Calculated properties

| Crystal | Space group | Theory | Remark | ω_max(Γ) [1/cm] |
|---|---|---|---|---|
| Hf6Fe5Ni | Immm | SevenNet-0 (machine-learned potential) | doubtful: it relaxed to a cell whose proportions differ from the given one's by over 8%; without LO-TO splitting | 209 |
| SrRh2Zn | R-3m | PBEsol | without LO-TO splitting | 245 |
| Hf2MoIn | P4/mmm | PET-OMAD-S (machine-learned potential) | without LO-TO splitting | 201 |
| NbMo4 | I4/m | PET-OMat-S (machine-learned potential) | without LO-TO splitting | 257 |
| GaAl4N5 | I-4 | PBEsol | without LO-TO splitting | 721 |
| Rh3CuGa4 | I4/mmm | MACE-MPA-0 (machine-learned potential) | doubtful: it relaxed to a cell whose proportions differ from the given one's by over 8%; without LO-TO splitting | 198 |
| Zr3IrNi2Zn3 | P-62m | SevenNet-l3i5 (machine-learned potential) | without LO-TO splitting | 227 |
| Ti6IrCo | I4/mmm | PET-OMat-S (machine-learned potential) | without LO-TO splitting | 271 |
| LaNiBi | F-43m | BLYP | without LO-TO splitting | 120 |
| RhPt2Zn | R-3m | PBEsol | without LO-TO splitting | 236 |
| Pd3NiSb8 | R-3 | SevenNet-0 (machine-learned potential) | without LO-TO splitting | 159 |
| YScAu2Ge2 | P3m1 | PBEsol | without LO-TO splitting | 234 |
| ScPt2Zn | P63/mmc | PBEsol | without LO-TO splitting | 223 |
| Sc2AlNbO7 | Cm | SevenNet-l3i5 (machine-learned potential) | without LO-TO splitting | 951 |
| Ti4TaRu5 | P4/mmm | MACE-MPA-0 (machine-learned potential) | without LO-TO splitting | 338 |
| PdAu3In2 | C2/m | PBEsol | without LO-TO splitting | 171 |
| Hf2InB2 | Cmmm | PET-MAD-S 1.6 (machine-learned potential) | doubtful: it relaxed to a cell whose proportions differ from the given one's by over 8%; without LO-TO splitting | 956 |
| Ba2AuCuAs2 | P-6m2 | PBEsol | without LO-TO splitting | 174 |
| TiPd7 | I4/mmm | PET-OMAD-S (machine-learned potential) | without LO-TO splitting | 235 |
| V2CrS6 | C2/m | rVV10 | without LO-TO splitting | 400 |
| BaAg4Sb2 | P4_2/mnm | PET-OMAD-S (machine-learned potential) | without LO-TO splitting | 148 |
| TiPdNiSn | F-43m | PET-OMat-S (machine-learned potential) | without LO-TO splitting | 186 |
| Pd5Au | Cmmm | EAM (force field) | without LO-TO splitting | 198 |
| TiNb10 | C2/m | MACE-MPA-0 (machine-learned potential) | without LO-TO splitting | 210 |